Calculated properties

EAM (force field) run on MgTiFe4 (space group F-43m), -0.5% uniaxial strain along [111] finished: E_strained − E_unstrained = 0.230 meV per atom, uniaxial stress (tension positive) = -1.051 GPa
r2SCAN+D3(BJ) run on monoclinic Nb2FeS6 (space group #8), under uniaxial strain of -1.6% in the [010] direction finished: E_strained − E_unstrained = 2.266 meV per atom, uniaxial stress (tension positive) = -2.522 GPa
PET-OMAD-S (machine-learned potential) run on orthorhombic Al2NiSc (space group #63), under uniaxial strain of +1.2% in the [100] direction finished: E_strained − E_unstrained = 0.625 meV per atom, uniaxial stress (tension positive) = 1.079 GPa
PET-OMat-S+D3(BJ) (machine-learned potential) run on γ-SeO2, (001) plane strained biaxially by -2% finished: E_strained − E_unstrained = 2.845 meV per atom, average in-plane normal stress (+ tensile, − compressive) = -1.637 GPa
PBEsol run on orthorhombic SnHfCd2Cu4S8 (space group #38), under uniaxial strain of -0.8% in the [100] direction finished: E_strained − E_unstrained = 0.321 meV per atom, uniaxial stress (tension positive) = -0.557 GPa
GFN1-xTB (tight binding) run on wurtzite InAs, [0001] axis strained by +3%, remaining dimensions unchanged finished: E_strained − E_unstrained = 6.952 meV per atom, uniaxial stress (tension positive) = 2.598 GPa
r2SCAN run on B-Ta2O5 (space group C2/c), +2% biaxial strain in the (100) plane finished: E_strained − E_unstrained = 7.803 meV per atom, average in-plane normal stress (+ tensile, − compressive) = 5.357 GPa
MACE-MPA-0 (machine-learned potential) run on tetragonal TiCaO3 perovskite, under uniaxial strain of +0.75% in the [110] direction finished: E_strained − E_unstrained = 0.503 meV per atom, uniaxial stress (tension positive) = 1.856 GPa